r2SCAN+rVV10 predicts that Sb2Si2O7 (space group P-3m1, trigonal) has a net magnetic moment of 0.00 μB/atom.
r2SCAN+U gives MnF4 (manganese fluoride) (space group P4332, cubic) (temperature: 300) a share of the heat-carrying phonons' scattering that is by four-phonon collisions at 300 K by the Boltzmann equation in r2SCAN+U of 18 % and a free path beyond which half of the heat is carried at 300 K by the Boltzmann equation in r2SCAN+U of 44.1 nm.
PBEsol gives Cs6CdC48 (space group P2/m) a density of 3.20 g/cm³ and a states at Fermi level of 0.27 per eV per atom.
r2SCAN with independent particles and HSE06's gap, where absorption reaches 1 per μm gives LiSrB3S6 (space group Cc) (remark: by direct transitions alone, 0.11 eV above the indirect gap) a photon energy at which absorption reaches 1 per μm of 4.03 eV.
r2SCAN gives Sc5Si3 (space group P63/mcm) a volume of 19.6 Å³/atom.
HSE06 predicts that ordered CsMg0.5Zn0.5Cl3 (space group Fm-3m, cubic) has a computed band gap of 4.02 eV.
r2SCAN predicts that Si3(BO3)4 (space group I-43d, cubic) has a density of 2.01 g/cm³ and a cohesive energy of 6.58 eV/atom.
r2SCAN gives intermetallic CeNiGa (space group P-62m, hexagonal) a net magnetic moment of 0.00 μB/atom.
r2SCAN+rVV10 predicts that ScSiH (space group Cmcm, orthorhombic) has a formation energy of -0.67 eV/atom.
Boltzmann equation in PET-MAD, on a structure that the potential relaxed and DFT didn't predicts that Ca3Mg3W2O12 (calcium magnesium tungsten oxide) (space group Ia-3d, cubic) (temperature: 300) has a share of the lattice thermal conductivity that is tunnelling between modes at 300 K by the Boltzmann equation in a learned potential of 37 %, a share of the heat-carrying phonons' scattering that is by four-phonon collisions at 300 K by the Boltzmann equation in a learned potential of 4 %, a free path beyond which half of the heat is carried at 300 K by the Boltzmann equation in a learned potential of 30.1 nm, a lattice thermal conductivity along a at 300 K by the Boltzmann equation in a learned potential of 2.71 W/(m K), a lattice thermal conductivity along b at 300 K by the Boltzmann equation in a learned potential of 2.71 W/(m K) and a lattice thermal conductivity along c at 300 K by the Boltzmann equation in a learned potential of 2.71 W/(m K).
DD-r2SCANH with spin-orbit coupling gives FrB3O5 (space group P212121, orthorhombic) a computed band gap of 9.06 eV.
r2SCAN predicts that ScMoC2 (scandium molybdenum carbide) (space group R-3m, rhombohedral) has a lowest optical vibration at Γ of 120 cm⁻¹ and a highest vibration at Γ, without the longitudinal shift of 721 cm⁻¹.
r2SCAN gives ordered Hf0.5Ti0.5Ru (space group R-3m, rhombohedral) a computed band gap of 0.00 eV.
PBEsol predicts that intermetallic Sr2Mg17 (space group R-3m, rhombohedral) has a net magnetic moment of 0.00 μB/atom.
PBE predicts that NaRuAs (sodium ruthenium arsenide) (space group P4/nmm, tetragonal) has a formation energy of -0.40 eV/atom.
PBEsol predicts that Mo5NiGe2 (molybdenum nickel germanide) (space group I4/mcm, tetragonal) has a formation energy of -0.14 eV/atom.
r2SCAN gives intermetallic Nb3Pd (space group Pm-3n, cubic) a formation energy of -0.16 eV/atom.
r2SCAN+rVV10 gives CsInBr2Cl (space group I4/mmm) a density of 4.15 g/cm³, an energy above competing phases of 25 meV/atom and a cohesive energy of 3.07 eV/atom.
r2SCAN+rVV10 predicts that Li2Ag5F (lithium silver fluoride) (space group R-3m, rhombohedral) has a density of 8.21 g/cm³, a cohesive energy of 3.30 eV/atom and a states at Fermi level of 0.198 per eV per atom.
r2SCAN predicts that D022 TaNi3 (space group I4/mmm, tetragonal) has a phonon-limited resistivity at 300 K of 9.6 μΩ cm.
r2SCAN+rVV10 predicts that BaPoO3 (space group R3c, rhombohedral) has a computed least direct gap of 2.27 eV.
r2SCAN gives BaGa2Se2S2 (space group Cccm) a computed band gap of 2.56 eV.
r2SCAN gives orthorhombic LaYO3 a volume of 15.3 Å³/atom.
r2SCAN+rVV10 gives CsNaZrI6 (cesium sodium zirconium iodide) (space group P312, trigonal) a volume of 48.5 Å³/atom.